Compound  System  Theory  Remark  Work function of the uncoated surface [eV]
bare Ir(111) surface  ordered monolayer of the carboxylic acid C7H5F9O2 (R-COOH → RCOO* + ½ H2, R = 1H,1H,2H,2H-perfluorohexyl), 2.24 molecules/nm², 1 per cell  r2SCAN+rVV10 on rev-vdW-DF2 geometries  not checked against measurements  5.64
bare ZrN(100)  ordered monolayer of the carboxylic acid C19H38O2 (R-COOH → RCOO* + ½ H2, R = octadecyl), 3.18 molecules per nm², 1 per cell  optB88-vdW on rev-vdW-DF2 geometries  not checked against measurements; noisy by about 0.05 eV  2.70
bare Ni(111) surface  ordered monolayer of the alkyne C8H6 (R-C≡CH → RCC* + ½ H2, R = phenyl), 3.85 molecules/nm², 2 per cell  optB88-vdW on rev-vdW-DF2 geometries  not checked against measurements; noisy by about 0.05 eV  5.38
bare RuAl(110)  ordered monolayer of the carboxylic acid C12H24O3 (R-COOH → RCOO* + ½ H2, R = 11-hydroxyundecyl), 3.19 molecules per nm², 2 per cell  optB88-vdW on rev-vdW-DF2 geometries  not checked against measurements; r2SCAN+rVV10's magnetism here may be an artefact; noisy by about 0.05 eV  4.92
bare Al(111) surface  ordered monolayer of the thiol C18H38S (R-SH → RS* + ½ H2, R = octadecyl), 3.63 molecules/nm², 1 per cell  BEEF-vdW on rev-vdW-DF2 geometries  not checked against measurements  4.29
bare RuO2(110)  ordered monolayer of the phosphonic acid C12H27O3P (R-PO(OH)2 → RPO3H* + H*, R = dodecyl, H* on a surface anion), 5.1 molecules per nm², 2 per cell  BEEF-vdW on rev-vdW-DF2 geometries  not checked against measurements; r2SCAN+rVV10's magnetism here may be an artefact  5.78